Computed values

Q: What does HSE give for a complex of magnesium at the gallium position and a hydrogen interstitial in 3C-gallium phosphide (charge -1, spin 1/2, about Cs symmetry, nucleus: Mg with 1 H at 2.13 Å and 4 P at 2.44 to 2.49 Å, part of the defect, 3.92 Å from the atom with the most spin) (remark: this charge is never the stable one)?
A: The ²⁵Mg NQCC is 6.02 MHz, the EFG asymmetry parameter η is 0.20, the net unpaired spin inside the atomic Voronoi polyhedron is 0.035 electrons, the integrated s spin density inside the atomic PAW sphere is 0.003 electrons, the atomic p spin population ρp (PAW sphere) is 0.002 electrons and the d-orbital spin population in the atom's PAW sphere is 0.003 electrons.

Q: What does HSE give for a complex of magnesium at the aluminum position and magnesium at the aluminum position in α-alumina (charge -1, spin 1/2, about C1 symmetry, nucleus: Mg with 6 O at 1.95 to 2.06 Å, part of the defect, 2.02 Å from the atom with the most spin)?
A: The ²⁵Mg NQCC is 5.98 MHz, the EFG asymmetry parameter η is 0.59, the net unpaired spin inside the atomic Voronoi polyhedron is -0.002 electrons, the integrated s spin density inside the atomic PAW sphere is -0.001 electrons and the atomic p spin population ρp (PAW sphere) is -0.001 electrons.

Q: What does r²SCAN on HSE06 geometries give for Be on Si's site next to Mg on Si's site in 4H-SiC (P63mc) (4H polytype, charge 0, spin 1, on the hexagonal site of Si and the hexagonal site of Si, about C1 symmetry, nucleus: Mg with 4 C at 2.13 to 2.16 Å, part of the defect, 2.13 Å from the atom with the most spin) (remark: may be spin-contaminated)?
A: The ²⁵Mg NQCC is -3.34 MHz and the net unpaired spin inside the atomic Voronoi polyhedron is 0.123 electrons.

Task: estimate the DD-PBE0 on HSE06 geometries result for a complex of fluorine at the oxygen position and gallium at the magnesium position in cubic magnesium oxide (#225) (charge +1, spin 1/2, about C4v symmetry, nucleus: Mg with 1 F at 1.95 Å and 5 O at 1.99 to 2.10 Å, 4.49 Å from the atom with the most spin) (remark: this charge is never the stable one).
Answer: ²⁵Mg NQCC -3.19 MHz and net unpaired spin inside the atomic Voronoi polyhedron 0.003 electrons

Q: What does r²SCAN on HSE06 geometries give for a complex of substitutional magnesium and substitutional sulfur in cubic carbon (#227) (charge +1, spin 1/2, about C3v symmetry, nucleus: Mg with 9 C at 1.82 to 2.24 Å and 1 S at 2.16 Å, part of the defect, 1.82 Å from the atom with the most spin)?
A: The ²⁵Mg NQCC is 24.3 MHz and the net unpaired spin inside the atomic Voronoi polyhedron is 0.050 electrons.

Task: estimate the DD-PBE0 on HSE06 geometries result for a complex of iron at the gallium position and magnesium at the gallium position in monoclinic gallium oxide (charge -1, spin 5/2, on the Ga site with 6 O at a mean 2.00 Å and the Ga site with 6 O at a mean 2.00 Å, about C1 symmetry, nucleus: Mg with 6 O at 2.00 to 2.14 Å, part of the defect, 3.01 Å from the atom with the most spin).
Answer: ²⁵Mg NQCC 4.21 MHz and net unpaired spin inside the atomic Voronoi polyhedron 0.002 electrons

Q: What does PBEsol on HSE06 geometries give for a complex of magnesium at the hafnium position and tantalum at the hafnium position in ordered Hf0.5Zr0.5O2 (#7) (polar orthorhombic phase, Hf and Zr in alternate (001) planes, charge 0, spin 1/2, about C1 symmetry, nucleus: Mg with 6 O at 2.08 to 2.29 Å, part of the defect, 2.1 Å from the atom with the most spin)?
A: The ²⁵Mg NQCC is 4.64 MHz and the net unpaired spin inside the atomic Voronoi polyhedron is -0.004 electrons.

Task: estimate the DD-PBE0 on HSE06 geometries result for a complex of magnesium at the boron position and a hydrogen interstitial in zinc-blende boron nitride (charge -1, spin 1/2, about C3v symmetry, nucleus: Mg with 1 H at 1.67 Å and 4 N at 1.80 to 1.85 Å, part of the defect, 1.67 Å from the atom with the most spin) (remark: this charge is never the stable one).
Answer: ²⁵Mg NQCC -11.3 MHz and net unpaired spin inside the atomic Voronoi polyhedron 0.016 electrons